Calculated properties

Within DFT-HSE06, a regular Si-Si bond with added 2 F near the interface of SiO2 on Si(001) (model 2) (d_int = 1.9 Å (in Si, from interface #1)) (remark: one site in one model; the defect moves or rebonds away from this site; this method missed its lab check) is found to have a Fermi contact coupling of 29Si at the atom carrying the most spin, charge state +1 of -204.9 MHz.